Simulation summary

We ran r2SCAN meta-GGA on a mercury dopant on a zinc site (Hg$_{Zn}$) in Cr-Pd-Zn compound CrPd$_6$Zn [Pmmm, No. 47] (on 1 of 4 sublattice sites) and found that its substitution energy is 0.77 eV.
When a zinc dopant on a magnesium site (Zn$_{Mg}$) in Mg-Au-Ag compound MgAu$_5$Ag$_2$ [C2/m, No. 12] (on 1 of 4 sublattice sites) is calculated with vdW-DF (remark: doubtful: it includes the strain energy of another functional's geometry), the substitution energy is 1.19 eV.
When a sulfur dopant on a selenium site (S$_{Se}$) (next to 3 Ca and 3 La) in Ca$_2$LaSe$_3$ (calcium lanthanum selenide) [P$\bar{3}$m1, No. 164] (on 1 of 12 sublattice sites) is calculated with AM05 (remark: doubtful: it includes the strain energy of another functional's geometry), the substitution energy is -0.26 eV.
When a cadmium dopant on a gallium site (Cd$_{Ga}$) (site 2 of 2) in monoclinic gallium(III) selenide (on 1 of 20 sublattice sites) is calculated with r2SCAN+rVV10 (remark: doubtful: it includes the strain energy of another functional's geometry), the substitution energy is 1.00 eV.
When a cadmium dopant on an indium site (Cd$_{In}$) (site 1 of 2) in Zr-Ag-In compound Zr$_5$AgIn$_4$ [P4/mmm, No. 123] (on 1 of 16 sublattice sites) is calculated with SevenNet-0 (machine-learned potential), the substitution energy is 0.30 eV.
When a gallium dopant on a cadmium site (Ga$_{Cd}$) (site 1 of 2) in ordered Mg$_{0.5}$Cd$_{0.5}$Te [P1, No. 1] (on 1 of 8 sublattice sites) is calculated with r2SCAN+D3(BJ) (remark: doubtful: it includes the strain energy of another functional's geometry), the substitution energy is 1.29 eV.
When a cobalt dopant on a manganese site (Co$_{Mn}$) in V-Mn-Al compound VMnAl$_2$ [P4/mmm, No. 123] (on 1 of 8 sublattice sites) is calculated with MACE-MPA-0 (machine-learned potential), the substitution energy is -0.02 eV.
We ran MACE-MPA-0+D3(BJ) (machine-learned potential) on a selenium dopant on a carbon site (Se$_{C}$) (site 3 of 3) in AgC$_4$N$_3$ (silver tricyanomethanide) [Cm, No. 8] (on 1 of 16 sublattice sites) and found that its substitution energy is 1.96 eV.
We ran r2SCAN meta-GGA on a magnesium dopant on a titanium site (Mg$_{Ti}$) in Ti$_2$InN (titanium indium nitride) [P6$_3$/mmc, No. 194] (on 1 of 16 sublattice sites) and found that its substitution energy is 1.41 eV.
When an aluminum dopant on a silicon site (Al$_{Si}$) (next to 3 C and 1 Ge) in SnSi$_3$C$_2$Ge$_2$ [P3m1, No. 156] (on 1 of 12 sublattice sites) is calculated with AM05 (remark: doubtful: it includes the strain energy of another functional's geometry), the substitution energy is -1.21 eV.
We ran DFT (PBEsol) on a tin dopant on a silicon site (Sn$_{Si}$) (site 2 of 2) in MgBeSi$_2$P$_4$ [I$\bar{4}$, No. 82] (on 1 of 10 sublattice sites) and found that its substitution energy is 0.42 eV.
When a bromine dopant on an oxygen site (Br$_{O}$) (site 1 of 2) in Sn$_3$O$_4$ (tritin tetroxide) [P2$_1$/c, No. 14] (on 1 of 16 sublattice sites) is calculated with SevenNet-0+D3(BJ) (machine-learned potential), the substitution energy is 2.43 eV.